ScAlSe2Br2 (P-3m1, #164) (element: Se) was studied in r2SCAN, where its average Se 3d5/2 screening shift equals 1.08 eV.